Simulation summary

r2SCAN+rVV10 predicts that Cl on S's site in galena (PbS) (Fm-3m) has a distance between Cl and its nearest neighbor Pb in the +1 charge state of 3.10 angstrom and a Cl off-site displacement, q = +1 of 0.01 angstrom.